First-principles data

1. WMoO6 (P21/m), -0.8% uniaxial strain along [010]: rev-vdW-DF2 average volume per atom 12.8 Å³ per atom